- Ag2 Cu1 Mg1 (space group I4/mmm, no. 139), +2.4% biaxial strain parallel to (110): r2SCAN meta-GGA (remark: without LO-TO splitting) maximum zone-center phonon frequency (no LO-TO splitting) 247 cm-1